Calculations on TiNbAl2 (space group P4/mmm) with HSE06 hybrid DFT yield a density of states within about 0.2 eV of the Fermi level of 0.397 states/eV per atom and a mean Fermi velocity of 6.931 10⁵ m/s.

With HISS, we obtain for AgIn2Sb (space group Cm) a density of states within about 0.2 eV of the Fermi level of 0.359 states/eV per atom.

With GGA-PBEsol, we obtain for IrRh (space group P-3m1) a density of states within about 0.2 eV of the Fermi level of 1.382 states/eV per atom, a mean Fermi velocity of 4.389 10⁵ m/s, a Drude plasma energy (mean over directions) of 8.516 eV, a Drude plasma energy (in the basal plane) of 7.968 eV, a Drude plasma energy (along c) of 9.516 eV and a resistivity times mean free path, ρλ (mean over directions) of 3.835 10⁻¹⁶ Ω m².

With r2SCAN meta-GGA, we obtain for Ga5Mg (space group P-62m) (remark: doubtful) a density of states within about 0.2 eV of the Fermi level of 0.349 states/eV per atom.

With HSE06 hybrid DFT, we obtain for MgZnRh2N2 (space group P4/mmm) a density of states within about 0.2 eV of the Fermi level of 0.462 states/eV per atom, a shear modulus (Hill average) of 64.74 GPa, a Young's modulus (Hill average) of 171.7 GPa, an elastic constant C11 of 188.5 GPa, an elastic constant C12 of 79.05 GPa and an elastic constant C13 of 152.5 GPa.

Calculations on In3Zn2Sn (space group P4/mmm) with r2SCAN+SOC yield a density of states within about 0.2 eV of the Fermi level of 0.415 states/eV per atom.

With HSE06 hybrid DFT, we obtain for CTi2 (space group P-3m1) a density of states within about 0.2 eV of the Fermi level of 0.425 states/eV per atom and a mean Fermi velocity of 3.959 10⁵ m/s.

Calculations on Mo3Nb2 (space group R-3m) with MS1 yield a density of states within about 0.2 eV of the Fermi level of 0.540 states/eV per atom.

Calculations on Si2Zr (space group P6/mmm) with r2SCAN+rVV10 yield a density of states within about 0.2 eV of the Fermi level of 0.476 states/eV per atom, a mean Fermi velocity of 7.964 10⁵ m/s and an energy relative to the Cmcm structure of 366.6 meV/atom.

With r2SCAN meta-GGA, we obtain for Au5Pt (space group P4/mmm) a density of states within about 0.2 eV of the Fermi level of 0.332 states/eV per atom.

With r2SCAN meta-GGA, we obtain for TaZr (space group P4/nmm) a density of states within about 0.2 eV of the Fermi level of 1.250 states/eV per atom, a mean Fermi velocity of 3.983 10⁵ m/s, a Drude plasma energy (mean over directions) of 5.584 eV, a Drude plasma energy (in the basal plane) of 6.102 eV, a Drude plasma energy (along c) of 4.368 eV and a resistivity times mean free path, ρλ (mean over directions) of 7.413 10⁻¹⁶ Ω m².

Calculations on CHfZr3 (space group Pm-3m) (on the lattice of HfZr3O) with SCAN yield a density of states within about 0.2 eV of the Fermi level of 1.020 states/eV per atom.

Calculations on TaTi2W5 (space group I4/mmm) with GGA-PBEsol yield a density of states within about 0.2 eV of the Fermi level of 1.033 states/eV per atom, a shear modulus (Hill average) of 70.82 GPa, a Young's modulus (Hill average) of 194.1 GPa, an elastic constant C11 of 356.5 GPa, an elastic constant C12 of 183.3 GPa and an elastic constant C13 of 203.3 GPa.

Calculations on CuHf2Pd (space group Fm-3m) with HISS yield a density of states within about 0.2 eV of the Fermi level of 0.765 states/eV per atom and a mean Fermi velocity of 4.543 10⁵ m/s.

With optB88-vdW, we obtain for SnTe (space group P3m1) a density of states within about 0.2 eV of the Fermi level of 0.116 states/eV per atom.

Calculations on SrLi2Al3 (space group P6/mmm) with LAK yield a density of states within about 0.2 eV of the Fermi level of 0.375 states/eV per atom.

Calculations on CaZrCo2 (space group P4/mmm) (on the lattice of CaZrIr2) with vdW-DF-cx yield a density of states within about 0.2 eV of the Fermi level of 0.694 states/eV per atom, a spin polarisation near the Fermi level of -5.74 % and a largest spin moment on one atom of 0.474 μB.

Calculations on Cu3In2 (space group P-3m1) with WC yield a density of states within about 0.2 eV of the Fermi level of 0.243 states/eV per atom.

Calculations on Heusler Co2FeGe (space group Fm-3m) (+2.4% uniaxial strain along [110]) with MS-PBEl yield a density of states within about 0.2 eV of the Fermi level of 0.268 states/eV per atom, a mean Fermi velocity of 6.003 10⁵ m/s, a spin polarisation near the Fermi level of 19.51 %, a largest spin moment on one atom of 3.052 μB, an energy relative to the unstrained cell of 5.183 meV/atom and a uniaxial stress, positive in tension of 6.222 GPa.

With GGA-PBEsol, we obtain for Heusler Cu2InTi a density of states within about 0.2 eV of the Fermi level of 0.482 states/eV per atom, a mean Fermi velocity of 4.435 10⁵ m/s, a shear modulus (Hill average) of 52.12 GPa, a Young's modulus (Hill average) of 138.6 GPa, an elastic constant C11 of 164.9 GPa and an elastic constant C12 of 120.7 GPa.

With r2SCAN meta-GGA, we obtain for AlB2P4Sb (space group Pm) (on the lattice of GaAlB2P4) a density of states within about 0.2 eV of the Fermi level of 0.277 states/eV per atom.

With rVV10, we obtain for VF2Cl2 (space group P2/c) (remark: doubtful: two programs disagree under rVV10) a density of states within about 0.2 eV of the Fermi level of 0.671 states/eV per atom.

Calculations on AuSb (space group I4/mmm) with vdW-DF3-opt2 yield a density of states within about 0.2 eV of the Fermi level of 0.523 states/eV per atom and a mean Fermi velocity of 10.45 10⁵ m/s.

With GGA-PBEsol, we obtain for ordered Hf0.75Ti0.25P (space group P3m1) (at 7.5 GPa) a density of states within about 0.2 eV of the Fermi level of 0.253 states/eV per atom.